HSE06 on r²SCAN geometries gives an O atom (bonded to 2 Ga and 1 Zn; 3.72 Å from the defect) at interstitial H (charge +1; as a hydroxyl; nearest metals Zn at 2.3 Å, Zn at 2.4 Å, Zn at 2.5 Å, Ga at 2.8 Å and Zn at 2.8 Å) in amorphous In-Ga-Zn oxide (In:Ga:Zn = 1:3:6) (remark: such values missed their lab check; a learned potential made the glass) a C_Q(¹⁷O) of 5.18 MHz.